Computed values

We ran r2SCAN on Ti₄MnCo [No. 123] and found that its Mn atomic magnetic moment μ(Mn) is 3.56 μB and its Co atomic magnetic moment μ(Co) is 1.21 μB.

We ran r²SCAN+rVV10 on C₆H₁₀N₈O₅ [No. 2] and found that its me* (DOS) is 7.9 m0, its effective DOS Nc (T = 300 K) is 5.6e+20 cm^-3, its energy difference between the first and second conduction bands is 0.01 eV, its hole effective mass mh* is 6.6 m0, its hole DOS effective mass is 7.7 m0 and its hole effective density of states (Nv) at 300 K is 5.3e+20 cm^-3.

We ran r2SCAN on Gd₂YMg₃Rh₂Cu [No. 38] and found that its rhodium electric field gradient (Vzz) is 6.82 ×10²¹ V/m², its asymmetry parameter η of the Rh EFG tensor is 0.27, its copper electric field gradient (Vzz) is 1.49 ×10²¹ V/m², its asymmetry parameter η of the Cu EFG tensor is 0.39, its magnitude of the Cu quadrupole coupling constant is 7.92 MHz and its highest Cu NQR frequency is 4.06 MHz.

When Ca₄AgAl [No. 123] is calculated with r2SCAN, the width of the photon-energy range with hyperbolic dispersion is 0.00 eV and the interband ε2 averaged over 800–2500 nm is 25.

When Ni₁₅CuSb₄ [No. 123] is calculated with r2SCAN, the calculated energy gap including spin-orbit interaction is 0.00 eV.

When Sr₂HoOsO₆ [No. 12] is calculated with r²SCAN shifted to the HSE06 gap, the refractive index n at 19° from [100] (λ = 589 nm) is 2.24, the RI at 589 nm (46° from the c axis) is 2.25 and the 589 nm refractive index along an indicatrix axis inclined at 37° to b is 2.33.

We ran r2SCAN on Sr2LaPtO6 [Fm-3m] and found that its unscreened Drude plasma frequency ħω_p is 1.83 eV, its lowest plasmon energy is 0.89 eV, its width of the transparency window above the plasmon is 0.78 eV, its solar absorptance of an opaque sample is 83 %, its luminous transmittance T_lum for a 10 nm thin film is 92 % and its interband ε2 averaged over 800–2500 nm is 0.30.

When Ta₂Pd₉Ga [No. 123] is calculated with r2SCAN, the first-neighbor distance r(Ta–Pd) is 2.70 angstrom, the minimum Pd–Pd interatomic distance is 2.75 angstrom and the first-neighbor distance r(Pd–Ga) is 2.77 angstrom.